Simulation summary

| compound | space group | method | result |
|---|---|---|---|
| Ba2Fe2As2N | C2/m | r2SCAN | As 4p orbital occupancy per atom 4.4; DOS-weighted average of E − E_VBM over occupied As 4p states -2.44 eV; N 2p orbital occupancy per atom 4.4; DOS-weighted average of E − E_VBM over occupied N 2p states -3.30 eV |
| LiNiSi4O10 | P2/c | r2SCAN+U | Ni 3d orbital occupancy per atom 7.8; DOS-weighted average of E − E_VBM over occupied Ni 3d states -4.40 eV; Si 3p orbital occupancy per atom 0.9; DOS-weighted average of E − E_VBM over occupied Si 3p states -4.84 eV; O 2p orbital occupancy per atom 5.2; DOS-weighted average of E − E_VBM over occupied O 2p states -2.94 eV |
| BaRuSn4 | I4/mcm | r2SCAN | Ba 5p orbital occupancy per atom 6.0; occupied Ba 5p band center relative to the Fermi level -14.04 eV; Ru 4d orbital occupancy per atom 7.7; occupied Ru 4d band center relative to the Fermi level -1.81 eV; Sn 5s orbital occupancy per atom 1.5; occupied Sn 5s band center relative to the Fermi level -6.87 eV |
| LaAu2Zn5 | Immm | r2SCAN | Zn 3d orbital occupancy per atom 10; occupied Zn 3d band center relative to the Fermi level -7.48 eV |
| La4Ge2N | Cmce | r2SCAN | La 5d orbital occupancy per atom 1.8; occupied La 5d band center relative to the Fermi level -2.19 eV; La 4f orbital occupancy per atom 0.2; occupied La 4f band center relative to the Fermi level -1.88 eV; Ge 4s orbital occupancy per atom 1.4; occupied Ge 4s band center relative to the Fermi level -7.92 eV |
| V4Al5 | C2/m | r2SCAN | V 3d orbital occupancy per atom 4.0; occupied V 3d band center relative to the Fermi level -1.57 eV; Al 3p orbital occupancy per atom 2.3; occupied Al 3p band center relative to the Fermi level -3.54 eV |
| CaAg(SeO3)2 | C2/c | r2SCAN | Ag 4d orbital occupancy per atom 9.4; DOS-weighted average of E − E_VBM over occupied Ag 4d states -3.25 eV; Se 4p orbital occupancy per atom 2.1; DOS-weighted average of E − E_VBM over occupied Se 4p states -5.28 eV; O 2p orbital occupancy per atom 4.9; DOS-weighted average of E − E_VBM over occupied O 2p states -3.17 eV |
| Eu2RhPdGa4 | Amm2 | r2SCAN | Pd 4d orbital occupancy per atom 9.2; occupied Pd 4d band center relative to the Fermi level -3.65 eV; Ga 4s orbital occupancy per atom 1.1; occupied Ga 4s band center relative to the Fermi level -6.48 eV; Ga 4p orbital occupancy per atom 2.0; occupied Ga 4p band center relative to the Fermi level -2.76 eV |
| PtI2Cl2 | Cmmm | r2SCAN+rVV10 | Pt 5d orbital occupancy per atom 8.3; DOS-weighted average of E − E_VBM over occupied Pt 5d states -4.08 eV; I 5p orbital occupancy per atom 4.9; DOS-weighted average of E − E_VBM over occupied I 5p states -2.64 eV; Cl 3p orbital occupancy per atom 5.4; DOS-weighted average of E − E_VBM over occupied Cl 3p states -2.41 eV |
| La4ZnGeO | Cmcm | r2SCAN | La 5d orbital occupancy per atom 2.1; occupied La 5d band center relative to the Fermi level -1.76 eV; La 4f orbital occupancy per atom 0.2; occupied La 4f band center relative to the Fermi level -2.00 eV; Zn 3d orbital occupancy per atom 9.9; occupied Zn 3d band center relative to the Fermi level -7.06 eV |
| CsLiYCl5 | C2/c | r2SCAN+rVV10 | Cs 5p orbital occupancy per atom 6.0; DOS-weighted average of E − E_VBM over occupied Cs 5p states -5.44 eV; Y 4d orbital occupancy per atom 1.6; Cl 3p orbital occupancy per atom 5.6; DOS-weighted average of E − E_VBM over occupied Cl 3p states -0.97 eV |
| Mg6Sb2N | Fm-3m | r2SCAN | Sb 5s orbital occupancy per atom 1.9; occupied Sb 5s band center relative to the Fermi level -10.70 eV; Sb 5p orbital occupancy per atom 4.8; occupied Sb 5p band center relative to the Fermi level -4.11 eV; N 2p orbital occupancy per atom 5.0; occupied N 2p band center relative to the Fermi level -4.81 eV |
| La2Ni2Ge | Immm | r2SCAN | La 5d orbital occupancy per atom 2.3; occupied La 5d band center relative to the Fermi level -2.35 eV; La 4f orbital occupancy per atom 0.2; occupied La 4f band center relative to the Fermi level -1.60 eV; Ni 3d orbital occupancy per atom 8.9; occupied Ni 3d band center relative to the Fermi level -1.87 eV |
| La3Zn3Al | C2/m | r2SCAN | Al 3p orbital occupancy per atom 2.6; occupied Al 3p band center relative to the Fermi level -1.94 eV |
| Cu2V3W(PO4)6 | P1 | r2SCAN+U | Cu 3d orbital occupancy per atom 9.5; occupied Cu 3d band center relative to the Fermi level -2.27 eV; V 3d orbital occupancy per atom 3.0; occupied V 3d band center relative to the Fermi level -2.99 eV; W 5d orbital occupancy per atom 3.2; occupied W 5d band center relative to the Fermi level -6.13 eV |
| Rh6Pt | C2/m | r2SCAN | Rh 4d orbital occupancy per atom 8.1; occupied Rh 4d band center relative to the Fermi level -3.09 eV; Pt 5d orbital occupancy per atom 8.8; occupied Pt 5d band center relative to the Fermi level -4.02 eV |